Calculated properties

[SevenNet-0 (machine-learned potential)] barium cobalt gold nitride (Ba2CoAuN) in No. 123: volume = 24.7 Å³ per atom
[DFT-LDA] SnCsFBr2 in No. 11: volume = 28.1 Å³ per atom